Calculations on B-on-Si substitution at the tetragonal-MoSi2(110)/TiN(001) coincidence interface (solute coverage 1 atom per 1.06 nm², 6:12 coincidence cell, 1.7° rotation, TiN strained 2.7% and -3.8%) with RPBE (remark: not checked against measurements; an idealized interface, with no sites tried inside the TiN) yield a solute segregation energy to the energetically preferred site from a substitutional site in bulk MoSi2 (negative if bound) of -0.83 eV.